Simulation summary

cubic perovskite barium titanium oxide, started as Pmmm by DFT (r2SCAN) (remark: doubtful: it includes the strain energy of another functional's geometry) -> E − E(P4mm) 6.17 meV/atom